Compound & Space group & Method & Proportion of lattice thermal conductivity due to interband phonon tunnelling at 300 K (Boltzmann transport, HSE06) [%] & HSE06 Boltzmann-transport lattice thermal conductivity anisotropy (highest/lowest direction) at 300 K & Lowest directional lattice thermal conductivity at 300 K from the Boltzmann transport equation with HSE06 [W/(m K)] & Mean relative phonon linewidth at 300 K (BTE, HSE06) [%] & Average lattice thermal conductivity at 300 K (HSE06) [W/(m K)] \\
\hline
GaHg$_2$CuS$_4$ & I$\bar{4}$ & Boltzmann equation in the hybrid HSE06 & 7.14 & 1.13 & 1.32 & 3.59 & 1.43 \\